Computed values

With r2SCAN, we obtain for Sr3Ir4Sn4 (I-43m) a rms displacement along one axis at 298 K (Sr) of 0.118 Å, a rms displacement along one axis at 298 K (Ir) of 0.074 Å and a rms displacement along one axis at 298 K (Sn) of 0.085 Å.